| crystal | space group | system | theory | remark | hole mass (harmonic mean over directions) [m_e] |
|---|---|---|---|---|---|
| Y$_{3}$In$_{2}$Al$_{3}$N$_{8}$ (yttrium indium aluminum nitride) | No. 8 | (001) in-plane biaxial strain of -2.4%, no out-of-plane cell relaxation | DFT-PBEsol | doubtful | 0.677 |